DFT results

r²SCAN run on Br/Al(111) at a coverage of 4.8 atoms/nm², recoil ejection of Br from the surface, kick along the outward normal to the Br atom, which has 1 Br-Al bond to the surface and is outermost, 0.83 nm² cell at 0 K (remark: this method missed its lab check on differences between elements' cohesive energies) finished: ΔE for removal of neutral Br to infinity (all atoms frozen) = 4.00 eV
PBE0-D3(BJ)//ωB97X-D3(BJ) run on the gas-phase dissociative ionization e⁻ + V(tBu)Cl3 → V(tBu)Cl2 + Cl⁺ + 2 e⁻ (remark: not checked against measurements) finished: thermodynamic energy threshold E_thr at 0 K = 16.40 eV